According to DFT-HSE06, CuRu2NbW2 [P4mm] (on the lattice of Ta2NbRu2Cu) has a theoretical energy gap of 0.0 eV. According to HSE12s, PtRh2W3 [P4/mmm] has a theoretical energy gap of 0.0 eV. At the HSEsol+SOC level, Hf3PtSe8 [P-3m1] (+1.6% biaxial strain in the (0001) plane) shows a theoretical energy gap of 0.7 eV. At the DFT-HSE06 level, Y2ScGaN [P4/mmm] shows a theoretical energy gap of 0.0 eV. At the DFT (LDA) level, In4AlP4Sb [Imm2] (+1.5% uniaxial strain along [010]) shows a theoretical energy gap of 0.3 eV. According to DFT-HSE06, PbSiO4 [Cmmm] (on the lattice of SnSiO4) has a theoretical energy gap of 2.8 eV. According to DFT-HSE06, SrRa2Br6 [P-62m] (on the lattice of Ba2SrBr6) has a theoretical energy gap of 4.8 eV. At the HSEsol level, Zn2RuLu [I4/mmm] shows a theoretical energy gap of 0.0 eV.